First-principles data

With DFT (PBEsol), we obtain for a neutral hafnium-on-zirconium antisite (HfZr) in Hf1 O3 S1 Zr1 (Pmm2) (24-atom cell, from the pure elements) (remark: doubtful) an energy of formation of 0.04 eV.

Calculations on S11 Sb8 Se1 (Pm) with r2SCAN+D3(BJ) (remark: doubtful: it includes the strain energy of another functional's geometry) yield an E_form of -0.36 eV/atom.

Calculations on the (11-20) Al2 As1 Sb1 surface (P3m1) (10.4 Å film) with MS2 yield an ionization potential (IP) of 5.23 eV.

With DFT (PBE), we obtain for W3Mo (R-3m) (under +1% of biaxial strain in the (0001) plane ({111} on the underlying cubic axes)) (remark: doubtful) a mean density of states in a window of roughly ±0.4 eV centred on E_F of 0.522 states/eV per atom.

With DFT (PBE), we obtain for the (001) O4 Sn1 Zr1 surface (I4_1/amd) (3.4 Å film) a γ_surf of 1.23 J/m^2.

With DFT (PBE), we obtain for substitutional carbon on the nitrogen site (CN) (site 1 of 5) in Al1 N5 Sc3 Y1 (R3m) (1 in 15) (remark: doubtful: the moment doesn't fit the electron count, so bands are partly filled on this k-mesh) a computed ε(lowest unoccupied) − ε(highest occupied) of 0.000 eV.

Calculations on the (001) θ-Al2O3 surface (16.4 Å film) with DFT (PBE) yield an EA of 3.72 eV. Experiment gives Al2O3 (phase not stated) an electron affinity of 1.92 eV.

Calculations on the (010) N4 Nb1 Ti1 Zr2 surface (C2/m) (7.9 Å film) with DFT (r2SCAN) (remark: doubtful: it includes the strain energy of another functional's geometry) yield a γ_surf of 2.70 J/m^2.

With PET-MAD-S 1.6+D3(BJ) (machine-learned potential), we obtain for a neutral Sn-on-Zr antisite in ZrSnSe4 (P-3m1) (24-atom cell, from the pure elements) an energy of formation of 3.71 eV.

With DFT (PBE), we obtain for the (100) surface of PdNiSn2 (Pmn21) (5.8 Å film) (remark: doubtful: it includes the strain energy of another functional's geometry) a γ_surf of 1.00 J/m^2.

Calculations on substitutional gold on the nickel site (AuNi) in L12 PdNi3 (16.7% Au) with DFT (PBEsol) yield a mean density of states in a window of roughly ±0.4 eV centred on E_F of 1.473 states/eV per atom, a spin polarization near the Fermi level of -62.05 %, a total magnetic moment per cell of 3.809 μ_B and a largest local spin magnetic moment μ_spin of 0.795 μ_B.

Calculations on the (11-20) C1 N3 Ti4 surface (R-3m) (6.0 Å film) with DFT (PBE) yield a workfunction of 3.54 eV.